First-principles data

Compound & Symmetry & Case & Method & Remark & Mean distance to the nearest neighbour [Å] & Distance between the film's outermost nuclei [Å] & Shortest distance between two atoms [Å] \\
\hline
(11-20) InGa3AsSb3 surface & R3m, rhombohedral & 4.3 Å film & r2SCAN meta-GGA & - & 2.558 & 3.189 & 2.398 \\
(100) MnFeAl surface & I4mm, tetragonal & 9.3 Å film & DFT (PBEsol) & doubtful & 2.376 & 8.079 & 2.252 \\
(001) IrCo2 surface & C2/m, monoclinic & 17.5 Å film & DFT (PBEsol) & - & 2.473 & 15.74 & 2.448 \\
(010) cesium selenide surface & Fdd2, orthorhombic & 14.4 Å film & DFT (PBEsol) & - & 3.474 & 12.27 & 3.465 \\